Calculations on YFeIn5 [P4/mmm, no. 123] with r²SCAN yield a density of electronic states g(E) within roughly 0.4 eV on either side of the Fermi level of 0.378 states/eV per atom, a Voigt–Reuss–Hill shear modulus of 36.38 GPa, an isotropic Young's modulus in the Voigt–Reuss–Hill (VRH) scheme of 91.91 GPa, a maximum site-projected spin moment of 2.601 μB, a Poisson's ratio (Hill) of 0.263 and a vL (polycrystal) of 3.894 km s⁻¹.
Calculations on Ge7Si6C [R3m, no. 160] (under 12 GPa pressure) with LDA yield a density of electronic states g(E) within roughly 0.4 eV on either side of the Fermi level of 0.083 states/eV per atom.
With OFR2, we obtain for CoPtNi3Al5 [P4mm, no. 99] (P4mm ordered phase, 18% dissimilar pairs) a density of electronic states g(E) within roughly 0.4 eV on either side of the Fermi level of 0.464 states/eV per atom.
Calculations on V2MoWS8 [Pmm2, no. 25] (same cell size and shape as Ta2MoWS8) with r2SCAN+D3(BJ) yield a density of electronic states g(E) within roughly 0.4 eV on either side of the Fermi level of 0.481 states/eV per atom.
Calculations on BaMgZnGa2 [C2, no. 5] with r²SCAN yield a density of electronic states g(E) within roughly 0.4 eV on either side of the Fermi level of 0.427 states/eV per atom and an energy relative to the I-4m2 ordering of -6.333 meV atom⁻¹.
With optB88-vdW, we obtain for Ca3La6BC2Ga3 [C2/m, no. 12] (same cell size and shape as Ca3La6BC2Sn3) a density of electronic states g(E) within roughly 0.4 eV on either side of the Fermi level of 0.997 states/eV per atom.
Calculations on Sr3Li2Fe2O5Se2 [I4/mmm, no. 139] with PBEsol yield a density of electronic states g(E) within roughly 0.4 eV on either side of the Fermi level of 0.273 states/eV per atom, a spin polarization near the Fermi level of -24.22 % and a maximum site-projected spin moment of 2.983 μB.
With HSE06, we obtain for beta-NbPt3 (under 10 GPa pressure) a density of electronic states g(E) within roughly 0.4 eV on either side of the Fermi level of 0.308 states/eV per atom.
Calculations on TiSnS2Se2 [P-3m1, no. 164] (same cell size and shape as TiPtS2Se2) with rev-vdW-DF2 yield a density of electronic states g(E) within roughly 0.4 eV on either side of the Fermi level of 0.290 states/eV per atom.
With MVS, we obtain for Cr3Pt13 [Amm2, no. 38] (remark: not the ground state) a density of electronic states g(E) within roughly 0.4 eV on either side of the Fermi level of 1.026 states/eV per atom, a spin polarization near the Fermi level of 46.87 % and a maximum site-projected spin moment of 3.274 μB.
Calculations on HfScCu2Si2 [P2_1/m, no. 11] ((100) biaxial strain, ε = +2.4%) with SG4 yield a density of electronic states g(E) within roughly 0.4 eV on either side of the Fermi level of 0.451 states/eV per atom.
With PBEsol, we obtain for FeNi2Al3 [P4/mmm] a density of electronic states g(E) within roughly 0.4 eV on either side of the Fermi level of 0.593 states/eV per atom.
Calculations on NbW3S7Se [P3m1, no. 156] ((0001) biaxial strain, ε = -1.5%) with optB88-vdW yield a density of electronic states g(E) within roughly 0.4 eV on either side of the Fermi level of 0.216 states/eV per atom.
Calculations on Ta6NbWC4N4 [Fmm2, no. 42] (ε = +2% along [010], all other strain components zero) with HSE12 yield a density of electronic states g(E) within roughly 0.4 eV on either side of the Fermi level of 0.316 states/eV per atom.
Calculations on PdGe2 [Cmce] (on the lattice of CoGe2) with HSE06 yield a density of electronic states g(E) within roughly 0.4 eV on either side of the Fermi level of 0.255 states/eV per atom.
Calculations on Nb3PdO8 [Cm] with r²SCAN yield a density of electronic states g(E) within roughly 0.4 eV on either side of the Fermi level of 0.221 states/eV per atom.